First-principles data

Task: estimate the B2GP-PLYP-D3(BJ)//ωB97X-D3(BJ) result for the gas-phase dissociative ionization e⁻ + AlBr2I → AlBrI⁺ + Br + 2 e⁻ (remark: not checked against measurements).
Answer: thermochemical onset at 0 K 11.41 eV

Q: What does r2SCAN-D4//ωB97X-D3(BJ) give for the gas-phase dissociative ionization e⁻ + InMe2(OCH2CF3) → InMe(OCH2CF3)⁺ + CH3 + 2 e⁻ (remark: not checked against measurements)?
A: The thermochemical onset at 0 K is 9.02 eV.

Task: estimate the CCSD(T)//ωB97X-D3(BJ) result for the gas-phase DEA reaction FeOCl2 + e⁻ → FeOCl⁻ + Cl (remark: not checked against measurements; some of this molecule's thresholds have a large triples correction).
Answer: thermochemical onset at 0 K -0.13 eV

Task: estimate the r2SCAN-D4//ωB97X-D3(BJ) result for the gas-phase dissociative electron attachment e⁻ + IrCp(CO)(CNMe) → Ir(CO)(CNMe)⁻ + Cp (CNMe: methyl isocyanide) (remark: not checked against measurements).
Answer: thermochemical onset at 0 K 2.06 eV

Q: What does ωB97M-V//ωB97X-D3(BJ) give for the reaction TaOF3(g) + e⁻ → TaOF2(g) + F⁻(g) (remark: not checked against measurements)?
A: The thermochemical onset at 0 K is 3.20 eV.

Task: estimate the r2SCAN-D4//ωB97X-D3(BJ) result for dissociative electron ionisation of an isolated SnF molecule (products: Sn, F⁺, 2 e⁻) (remark: not checked against measurements; an atom's spin-orbit lowering may be too small).
Answer: thermochemical onset at 0 K 22.50 eV

Task: estimate the ωB97M-V//ωB97X-D3(BJ) result for the gas-phase DEA reaction TeHI + e⁻ → TeH⁻ + I (remark: not checked against measurements).
Answer: thermochemical onset at 0 K -0.52 eV

Task: estimate the PBE0-D3(BJ)//ωB97X-D3(BJ) result for the gas-phase dissociative ionization e⁻ + Et2S2 → CH3CH2SSCH2 + CH3⁺ + 2 e⁻ (parent molecule: diethyl disulfide) (remark: not checked against measurements).
Answer: thermochemical onset at 0 K 13.47 eV

Task: estimate the CCSD(T)//ωB97X-D3(BJ) result for the electron-induced heterolysis TeO(OH)2 → TeO(OH)⁺ + OH⁻ in the gas phase (remark: not checked against measurements).
Answer: thermochemical onset at 0 K 10.09 eV

Task: estimate the CCSD(T)//ωB97X-D3(BJ) result for the gas-phase dissociative ionization e⁻ + SnH2Me → SnH2 + CH3⁺ + 2 e⁻ (remark: not checked against measurements).
Answer: thermochemical onset at 0 K 11.50 eV

Task: estimate the ωB97M-V//ωB97X-D3(BJ) result for the electron-induced cleavage of a free Bi(SH)3 molecule into neutral Bi(SH)2, the SH⁺ fragment ion and 2 outgoing electrons (remark: not checked against measurements).
Answer: thermochemical onset at 0 K 12.67 eV

Task: estimate the ωB97M-V//ωB97X-D3(BJ) result for the gas-phase dissociative electron attachment e⁻ + TaCl4(dmp) → TaCl3(dmp)⁻ + Cl (dmp: 3-dimethylaminopropyl) (remark: not checked against measurements).
Answer: thermochemical onset at 0 K 2.54 eV

Task: estimate the CCSD(T)//ωB97X-D3(BJ) result for the gas-phase dissociative ionization e⁻ + MoCl3(NH2) → MoCl3⁺ + NH2 + 2 e⁻ (remark: not checked against measurements).
Answer: thermochemical onset at 0 K 12.06 eV

Q: What does ωB97M-V//ωB97X-D3(BJ) give for the gas-phase dissociative electron attachment e⁻ + TiCl4(SMe2) → TiCl3(SMe2) + Cl⁻ (remark: not checked against measurements)?
A: The thermochemical onset at 0 K is -0.58 eV.

Q: What does CCSD(T)//ωB97X-D3(BJ) give for the gas-phase dipolar dissociation e⁻ + NiBr → Ni⁺ + Br⁻ + e⁻ (remark: not checked against measurements)?
A: The thermochemical onset at 0 K is 7.71 eV.

Q: What does B2GP-PLYP-D3(BJ)//ωB97X-D3(BJ) give for the gas-phase dissociative ionization e⁻ + Mo(CO)4(PMe3) → Mo(CO)4 + PMe3⁺ + 2 e⁻ (remark: not checked against measurements)?
A: The thermochemical onset at 0 K is 9.79 eV.